Formula	Space group	Method	Energy spacing of the two uppermost valence bands [eV]
monoclinic K4 Na2 O15 Si6	C2/c, monoclinic	r²SCAN	0.00
Ba4Pd3O9	P1	r²SCAN	0.00